Simulation summary

Crystal, System, Method, Remark, Nuclear quadrupole interaction constant C_Q(¹¹⁵In) [MHz]
amorphous InGaZnO4 of low density (4.75 g/cm³), "In atom (bonded to 6 O; 2.80 Å from the defect) at interstitial H (charge -1; as a hydroxyl; nearest metals In at 2.5 Å, Zn at 2.5 Å, In at 2.8 Å, Ga at 2.9 Å and In at 3.0 Å)", LAK on r2SCAN geometries, "such values missed their lab check, which had only other elements; a learned potential made the glass; metals trap two of the electrons, and in HSE06 such forms are almost never as stable as charge +1", -112